According to LDA, Sr2SBr2 in C2/m, monoclinic has a calculated band gap of 3.41 eV. At the GGA-PBEsol level, molybdenum silicide (Mo2Si) in I4/mcm, tetragonal shows a phonon-limited basal-plane resistivity at room temperature of 47.17 μΩ cm, a phonon-induced electrical resistivity in the c direction at room temperature of 21.29 μΩ cm, an electron-phonon coupling parameter of 0.681 and an electronic MFP λ_e (T = 300 K) of 2.970 nm. According to QSGW, InAl3N4 in P3m1 (at 8 GPa) has a calculated band gap of 3.56 eV. At the GGA-PBEsol level, the Pd-Au compound Pd5Au in P4/mmm, tetragonal shows a lowest ω_opt(Γ) (< 0 if imaginary) of 63.82 cm^-1. According to GGA-PBEsol, alpha-Ga4GeO8 in C2/m, monoclinic has a lowest ω_opt(Γ) (< 0 if imaginary) of 105.1 cm^-1, a ⟨ε_∞⟩ of 3.981 and a long-wavelength index of refraction (isotropic average) of 1.995. At the r²SCAN level, HgCa2O2Cl2 in C2/m, monoclinic shows a mean Ca-site bond distance (CN = 3) of 2.320 Å. According to mBEEF, La4S2TeSeH4 in C2/m, monoclinic has an enthalpy of formation of -1.62 eV per atom. According to GGA-PBEsol, cadmium mercury telluride (CdHg5Te6) in P3m1, trigonal (-0.8% uniaxial strain along [0001]) has a ΔE vs. the undeformed cell of 0.324 meV atom⁻¹ and a stress along the uniaxial loading direction (positive for tension) of -0.375 GPa. At the HSE level, ordered Hg0.375Zn0.625S in P3m1, trigonal shows a calculated band gap of 1.35 eV. At the r²SCAN level, cassiterite (tin dioxide) (+1.5% biaxial strain in the (100) plane) shows a ΔE vs. the undeformed cell of 4.828 meV atom⁻¹ and a mean biaxial stress (tension positive) of 4.245 GPa. At the optB88-vdW level, Ca2CdO3 in P-3m1 shows an enthalpy of formation of -2.77 eV per atom. According to r2SCAN+rVV10, barium bismuth aluminum oxide (BaBi2Al2O7) in R32, rhombohedral has an electron effective mass of 0.86 m0.